{"compound": "titanium manganese oxide TiMnO4", "space_group": "P2/c", "system": "neutral Mn-on-Ti antisite defect, 24-atom supercell", "method": "r²SCAN+rVV10", "remark": "not the ground state", "total spin moment ms of the cell [Bohr magnetons]": 15, "max. atomic spin moment ms [Bohr magnetons]": 2.652}
{"compound": "γ2-Mn5Al8", "space_group": "R3m", "system": "Ag substituting for Mn (next to 6 Al and 6 Mn), 1 in 10", "method": "optB88-vdW", "remark": "doubtful", "total spin moment ms of the cell [Bohr magnetons]": 19.61}
{"compound": "Pb6S5Te", "space_group": "P-3m1", "system": "neutral Pb vacancy (site 2 of 3), 36-atom cell", "method": "r2SCAN", "remark": "doubtful: the moment doesn't fit the electron count, so bands are partly filled on this k-mesh", "total spin moment ms of the cell [Bohr magnetons]": 1.711, "max. atomic spin moment ms [Bohr magnetons]": 0.080}
{"compound": "β-gallium sesquiselenide", "space_group": "Cc", "system": "substitutional Cu impurity at the Ga site (site 2 of 2), 1/12 substitution", "method": "PBEsol", "remark": "doubtful", "total spin moment ms of the cell [Bohr magnetons]": 0.105, "max. atomic spin moment ms [Bohr magnetons]": 0.030}
{"compound": "strontium calcium tin telluride Sr2CaSnTe4", "space_group": "P2/m", "system": "substitutional Al impurity at the Sn site, 1/4 substitution", "method": "vdW-DF", "total spin moment ms of the cell [Bohr magnetons]": 1, "max. atomic spin moment ms [Bohr magnetons]": 0.333}
{"compound": "Y3In3Ga2N8", "space_group": "Pm", "system": "neutral In vacancy (site 3 of 3), 32-atom cell", "method": "PBEsol", "remark": "doubtful", "total spin moment ms of the cell [Bohr magnetons]": 1, "max. atomic spin moment ms [Bohr magnetons]": 0.588}
{"compound": "zinc molybdenum oxide Zn3Mo2O9", "space_group": "P21/m", "system": "substitutional As impurity at the O site (site 7 of 7), 1/18 substitution", "method": "N12", "total spin moment ms of the cell [Bohr magnetons]": 1, "max. atomic spin moment ms [Bohr magnetons]": 0.300}
{"compound": "La4N2Se3", "space_group": "C2/c", "system": "substitutional Sb impurity at the Se site (14-fold site), 1/12 substitution", "method": "N12", "total spin moment ms of the cell [Bohr magnetons]": 1, "max. atomic spin moment ms [Bohr magnetons]": 0.198}